DFT results

optB88-vdW//rev-vdW-DF2 gives CO2* → CO* + O* on the Al-terminated NiAl(100) surface (remark: the same calculation in rev-vdW-DF2 missed its lab check) a forward activation barrier from the adsorbed reactant of 0.56 eV and a transition-state level on the energy profile, with the gas-phase reactant as zero of -1.66 eV. PBEsol (partly with r²SCAN force constants) + T-matrix and Boltzmann transport gives interstitial Cl in 4H-SiC in P63mc (4H phase, 1 × 10^20 cm^-3 of defects with charge +1, ignoring scattering by free carriers, mean over crystal directions) (remark: the same calculation in r2SCAN missed its lab check on dopants that give free carriers; the defect's scattering is probably a little low) a lattice thermal conductivity reduction at 300 K of 53 % and a defect-induced thermal resistivity at 300 K of 2.7 m K/kW. r²SCAN with HSE06 band edges predicts that vanadium incorporated on the Al sublattice in InAlP2 in P-4m2 (remark: less sure for a partly filled d or f shell; this method missed its lab check) has an E(+1/0) - E_VBM of 0.29 eV, an E_CBM - E(+1/0) of 1.97 eV, an E(0/−1) - E_VBM of 1.71 eV and an E_CBM - E(0/−1) of 0.55 eV. HSE06 on r²SCAN geometries predicts that an O atom (bonded to 3 Ga; 3.09 Å from the defect) at an O vacancy holding one H (charge -1; as H on metal; the missing O was bonded to 4 Ga; nearest metals Ga at 1.4 Å, Ga at 1.8 Å, Ga at 2.3 Å, Ga at 2.5 Å and Ga at 3.3 Å) in amorphous indium gallium oxide with an atomic In:Ga ratio of 1:5 (remark: such values missed their lab check; a learned potential made the glass; it may ionize in a larger cell; metals trap two of the electrons, and in HSE06 such forms are almost never as stable as charge +1) has an oxygen-17 quadrupolar coupling C_Q of 4.62 MHz. ωB97M-V/SMD//B3LYP-D4 predicts that the first transition state in the aqueous cleavage of the Si-N bond of Si(NHSiH3)(NH2)2-NHSiH3 (a cluster model of silicon nitride) by HF with HCl (3 further explicit waters, etchant at 1 mol/L, its parts already together, associative path; at this point: Si-F forms) has a Si-N WBO (bond to leaving group) of 0.85, an IAO charge on the central Si atom of 1.78 e, an IAO charge on the leaving N of -1.20 e and a Si-F WBO (bond being formed) of 0.09. ωB97X-D3(BJ) predicts that the transition state of the gas-phase ligand exchange SiH3I + BH3 → SiH4 + BH2I (singlet path) has an imaginary frequency magnitude of 317 1/cm, a silicon–boron interatomic distance for the additional bond joining the reactants of 2.39 Å, a Mayer bond order for the additional inter-reactant Si-B bond of 0.28 and a Hirshfeld group charge Q of the atoms originating from the first reactant of 0.17 e. rev-vdW-DF2 predicts that the band of the Ru-C stretch of CH bonded to two C and Ru (mixed with the skeletal bend at CH bonded to two C and Ru; one mode per cell) at the reacting site after the step RuCp2 → Ru(C5H5)* + C5H5* on Ru(0001) + 1/4 ML O (hcp hollows, 2×2) (in-plane cell area of 1.0 nm²) (remark: another conformer than in r2SCAN+rVV10; the product may have lower forms) has a mean length of the bonds involved in the stretch of 2.197 Å. PBEsol on r²SCAN geometries predicts that Cr diffusing by the vacancy mechanism in TiB2 in P6/mmm (Ti sublattice, paired with V_Ti, rich limits at the elemental references or the onset of spontaneous vacancy formation, other compounds not considered) (remark: the same calculation in r2SCAN missed its lab check; may not be converged with the cell's size; diffusion in real samples may be far faster) has an activation energy of diffusion with equilibrium vacancies, Ti-rich of 11.06 eV and an activation energy of diffusion with equilibrium vacancies, B-rich of 7.67 eV.